Computed values

GeTe, sheet by PBEsol -> electron affinity 3.46 eV
MgI2, nanosheet, uniaxial strain of -1.6% in the sheet plane, transverse to the shortest primitive vector by HSE06@PBE -> electron affinity 2.37 eV